First-principles data

N12 gives monoclinic lithium gallium manganese selenide Li2GaMnSe4 (space group No. 10) (ferromagnetic (010) planes stacked antiferromagnetically) (remark: doubtful: it includes the strain energy of another functional's geometry) a ΔE vs. FM start of 70.74 meV per Mn atom.

PBEsol gives Pb3ZrTiRuO9 (space group Amm2) (-1.2% biaxial strain in the (100) plane) a density of states within about 0.4 eV of the Fermi energy of 0.220 states/eV per atom, a spin polarization near the Fermi level of -27.35 %, a maximum local spin moment of 1.091 μ_B, an energy difference ΔE with respect to the unstrained lattice of 3.088 meV/atom and a half-trace of the in-plane stress tensor (compression negative) of -3.413 GPa.

AM05 predicts that rhombohedral Co3Ni intermetallic (space group No. 166) (-1.5% equibiaxial strain in (0001)) has a density of states within about 0.2 eV of the Fermi energy of 1.065 states/eV per atom, an average vF of 3.134 10⁵ m/s, a spin polarization near the Fermi level of -68.26 %, a maximum local spin moment of 1.555 μ_B, an energy difference ΔE with respect to the unstrained lattice of 7.372 meV/atom and a half-trace of the in-plane stress tensor (compression negative) of -8.938 GPa.

BLYP+D3(BJ) predicts that monoclinic Zn2Ba4PNAs2 (space group No. 6) has a reciprocal of the direction-averaged inverse hole effective mass of 0.262 m₀.